Calculated properties

r²SCAN predicts that Ca5Pb3 [P63/mcm] has a formation energy of -0.68 eV per atom. r²SCAN predicts that Pd5Zn4Al [P4/mmm] has a formation energy of -0.66 eV per atom.